Computed values

The ligand transfer F* + Sn(acac)2 → acac* + SnF(acac), which hands acac to a top Hf atom (originally bonded to 6 F) on (100) HfF₄ (surface area of 1.52 nm² per cell) was studied in ωB97M-V//r2SCAN+rVV10 (remark: not checked against measurements), where its energy of the deepest well located, relative to the separated reactants equals -3.27 eV and its ΔE from the most strongly bound state found to the isolated products equals 1.86 eV.

Within ωB97M-V//r2SCAN+rVV10, the ligand transfer F* + BCl3 → Cl* + BFCl2, which hands Cl to a top Zn atom (originally bonded to 4 F and 1 O; already with 1 Cl in place of as many F) on F-terminated wurtzite ZnO(10-10) with 11.9 F/nm² (surface area of 1.34 nm² per cell) (remark: not checked against measurements; the surface is metastable, as it has a lower form) is found to have an energy of the deepest well located, relative to the separated reactants of -1.97 eV and a ΔE from the most strongly bound state found to the isolated products of 0.91 eV.

The ligand transfer F* + BBr3 → Br* + BFBr2, which hands Br to a top Hf atom (originally bonded to 5 F and 1 O) on a-HfO₂ with 6.7 F/nm² (surface area of 1.19 nm² per cell) was studied in r2SCAN+rVV10 (remark: not checked against measurements; one patch of a glass that a learned potential made; the surface is metastable, as it has a lower form), where its energy of the deepest well located, relative to the separated reactants equals -1.91 eV and its ΔE from the most strongly bound state found to the isolated products equals 1.47 eV.